Calculated properties

Formula	Symmetry	Method	Remark	Calculated minimum direct energy gap [eV]
In₆P₂AsSb₃	No. 156	HISS+SOC	doubtful: the gap is so narrow that the bands may be crossed or inverted	0.016
yavapaiite-type SrGeP₂O₈	No. 12	LDA	-	4.294